Calculated properties

rev-vdW-DF2 on r2SCAN+rVV10 geometries run on amorphous carbon-doped silicon oxide (SiCOH) with a methyl/Si molar ratio of unity (represented by Si22C22O33H66), reaction Si-CH3 + H2O → Si-OH + CH4 of one molecule with one Si-CH3 bond, single site chosen for a low-energy product: bond length 1.83 Å, Si under attack with 3 O and 1 C neighbors, departing C with 3 H and 1 Si neighbors and angles to the bond of 108°, 111° and 113° (remark: the same calculation in r2SCAN+rVV10 missed its lab check on reaction energies; the glass is a bond-switching model) finished: reaction energy (relative to the gas-phase molecule and pristine glass, by-product in the gas phase, negative if exothermic) = -1.30 eV
optB88-vdW//r2SCAN+rVV10 run on clean TiN(100), reaction MoOF4 → MoOF3* + F* at a full inhibitor layer of aniline (bound by aniline → C6H6N* + ½ H2; 4.5 per nm²), 1.78 nm² periodic slab model (remark: not checked against measurements; other bonds change too; the inhibitors move aside, over an unknown barrier) finished: reaction energy to the adsorbed products, relative to the separated reactants = -3.04 eV
rev-vdW-DF2 run on reaction Hf(N(CH3)2)3N* → Hf(N(CH3)2)3* + N* on Hf/N-terminated HfN(100) (remark: this method puts whole depositions too far uphill; the program warned about an electronic state) finished: reaction energy with each species adsorbed separately = 2.68 eV
RPBE//rev-vdW-DF2 run on formation of Ta(CH3O)* and an adsorbed nitrogen atom from Ta(CH3O)N* on nitrogen-terminated ε-TaN(10-11) (remark: this method puts whole depositions too far uphill) finished: reaction energy with each species adsorbed separately = 0.80 eV
rev-vdW-DF2 run on loss of one F atom from adsorbed RuOF to the Ru(0001) surface, leaving RuO* and F* (remark: this method puts whole depositions too far uphill) finished: reaction energy with each species adsorbed separately = 0.42 eV
HSE06-D3(BJ)//r2SCAN+rVV10 run on amorphous Si3N4 with 4.3×10¹⁴ cm⁻² NH2 and 4.3×10¹⁴ cm⁻² NH, reaction N-H* + Mo(NMe2)4 → N-Mo(NMe2)3* + HNMe2 (Mo(NMe2)4 = tetrakis(dimethylamido)molybdenum) at a full inhibitor layer of acetylacetone (enol) (bound by Hacac + NH2* → C5H7O2* + NH3; 3.4 per nm²), less one molecule per cell,, 1.16 nm² periodic slab model (remark: not checked against measurements; its edge-sharing tetrahedra may be unusually reactive; its electronic state is in doubt; one patch of a glass that a learned potential made; the slab has a lower form) finished: reaction energy to the adsorbed products, relative to the separated reactants = 1.69 eV
RPBE//rev-vdW-DF2 run on reaction IrO(MeCp)* → IrO* + (MeCp)* on Ir(111) (remark: this method puts whole depositions too far uphill) finished: reaction energy with each species adsorbed separately = -0.63 eV
rev-vdW-DF2 run on cyclo[CCCHCHCH]* → CCHCHCHC* on the Al/Co-terminated (110) surface of CoAl (remark: not checked against measurements) finished: reaction energy with each species adsorbed separately = -1.17 eV
r2SCAN+rVV10//rev-vdW-DF2 run on reaction Mo(Cp)* → Mo* + (Cp)* on Mo(111) (remark: this method puts whole depositions too far uphill) finished: reaction energy with each species adsorbed separately = 0.59 eV
rev-vdW-DF2//r2SCAN+rVV10 run on hydroxylated monoclinic ZrO2 (-111) surface with a bridging OH density of 4.5 nm⁻², reaction [C6H5N]H* + Hf(NMe2)4 → [C6H5N]Hf(NMe2)3* + HNMe2 (Hf(NMe2)4 = tetrakis(dimethylamido)hafnium) at a full inhibitor layer of aniline (bound by aniline + OH* → C6H6N* + H2O; 2.3 per nm²), less one molecule per cell,, 1.33 nm² periodic slab model (remark: not checked against measurements) finished: reaction energy to the adsorbed products, relative to the separated reactants = -1.67 eV, overall energy change of reaction from isolated reactants to isolated products = -2.24 eV
r2SCAN+rVV10//rev-vdW-DF2 run on reaction Ru(dmbd)(CO)3* → Ru(CO)3* + dmbd* on Al-terminated RuAl(100), dmbd: 2,3-dimethylbutadiene (remark: this method puts whole depositions too far uphill) finished: reaction energy with each species adsorbed separately = -2.69 eV
RPBE//rev-vdW-DF2 run on CH2NH2* dissociation to CH2NH* + H* on the NiSi(111) surface exposing both Ni and Si (remark: not checked against measurements) finished: reaction energy with each species adsorbed separately = -0.49 eV